First-principles data

Sc8Ge3SbTe4 in R-3m was studied in r2SCAN, where its L* equals 70, its CIE a* equals 5, its yellowness (b*) equals 2 and its C* equals 6.

Within r2SCAN, Fe4MoTi in F-43m is found to have a L* of 82, a CIE a* of -1, a yellowness (b*) of 4 and a C* of 4.

Within r2SCAN, Sr2Rh2Si in C2/c is found to have a L* of 76, a CIE a* of 0.00, a yellowness (b*) of 5 and a C* of 5.

Within r2SCAN, Ag4Ca2Sr3 in C2/m is found to have a L* of 85, a CIE a* of 1, a yellowness (b*) of 2 and a C* of 2.

Within r2SCAN, AlGa3Sr3 in C2/m is found to have a L* of 76, a CIE a* of 1, a yellowness (b*) of -3 and a C* of 3.

Within r2SCAN, Ga3Ti2 in P4/m is found to have a L* of 76, a CIE a* of 2, a yellowness (b*) of 0.00 and a C* of 2.

Within r2SCAN, Ta2ZrC2 in Immm is found to have a L* of 74, a CIE a* of 0.00, a yellowness (b*) of -1 and a C* of 1.

ZnPtCa4 in C2/c was studied in r2SCAN, where its L* equals 87, its CIE a* equals -3, its yellowness (b*) equals 8 and its C* equals 8.

Au2Ca2Sr in Cmc21 was studied in r2SCAN, where its L* equals 87, its CIE a* equals -4, its yellowness (b*) equals 10 and its C* equals 11.

Zr2Se3 in C2/m was studied in r2SCAN, where its L* equals 55, its CIE a* equals 8, its yellowness (b*) equals -3 and its C* equals 8.

Within r²SCAN+rVV10, ZnSr3O in Pm-3m is found to have a L* of 65, a CIE a* of 0.00, a yellowness (b*) of 2 and a C* of 2.

Within r2SCAN, Ti2ZnSn in I4/mmm is found to have a L* of 75, a CIE a* of 0.00, a yellowness (b*) of 3 and a C* of 3.